DFT results

La$_6$N$_4$SeS [C2/m] by PBEsol => isotropic aggregate V$_P$ 5.247 km/s, S-wave velocity of the polycrystalline material 2.887 km/s, Debye temperature (elastic) 350.5 K
scandium indium aluminum nitride Sc$_3$In$_3$Al$_2$N$_8$ [P2/m], under uniaxial strain of -2% in the [010] direction by HSE06 => theoretical electronic band gap 3.12 eV